Task: estimate the r²SCAN result for an O atom (bonded to 2 Ga and 1 Zn; 3.04 Å from the defect) at interstitial H (charge +1; as a hydroxyl; nearest metals Ga at 2.3 Å, Zn at 2.4 Å, Zn at 2.5 Å, Ga at 2.7 Å and Ga at 2.8 Å) in amorphous Ga-Zn-O with Ga:Zn = 1:1 (remark: not checked against measurements; a learned potential made the glass; without the cell's charged background, about 0.2 eV higher per unit of positive charge; with the core hole its sign may differ).
Answer: initial-state oxygen 1s core-electron binding energy minus its mean value in the film without defects -0.08 eV and initial-state ΔBE(O 1s) vs. the same atom without the defect 0.07 eV